Computed values

| Compound | Symmetry | measured | Functional | Result |
|---|---|---|---|---|
| CuInTiS₃ | Cmcm | - | DFT-HSE06 | theoretical min. direct gap 0.16 eV; theoretical Eg (with SOC) 0.16 eV |
| NaAlSe2 | I4/mcm | - | DFT-HSE06 | theoretical min. direct gap 3.61 eV; theoretical Eg (with SOC) 3.29 eV |
| CaMgZn₂(NH₂)₃F₅ | P1 | - | DFT-HSE06 | theoretical min. direct gap 4.90 eV; ρ 2.12 g/cm3; formation energy with respect to competing phases 117 meV/atom |
| MgBe₃Te₂Se₂ | Pmn2₁ | - | DFT-r2SCAN | theoretical min. direct gap 3.00 eV |
| PdTeO₃ | P2₁/m | - | optB88-vdW | theoretical min. direct gap 0.95 eV |
| Zn₃Sb₂As₂O₆F₆ | Fmm2 | - | DFT-HSE06 | theoretical min. direct gap 4.85 eV |
| ZnSe | Pnnm | ZnSe (F-43m): band gap 2.7 eV (bulk) | DFT-HSE06 | theoretical min. direct gap 2.52 eV |
| Sc₄Cr₅MoO₂₄ | P2₁2₁2 | - | DFT-HSE06 | theoretical min. direct gap 3.91 eV; theoretical Eg (with SOC) 3.83 eV |